Calculated properties

## CuCd₂As₂O₈ in P1̄
DFT-LDA results
net magnetic moment: 0.0 μB per atom